Simulation summary

crystal  symmetry  system  functional  remark  result
monoclinic barium strontium oxide (Ba5SrO6)  C2/m, monoclinic  Na at the Ba position (site 1 of 3), substitution level 1/10  PBE  doubtful: the moment doesn't fit the electron count, so bands are partly filled on this k-mesh  net spin magnetic moment per cell 0.799 μ_B; maximum site-projected spin moment 0.132 μ_B
L21 MnNi2Sn  -  (110) surface plane, film thickness 4.2 Å  PBEsol  -  surface energy σ 1.49 J/m²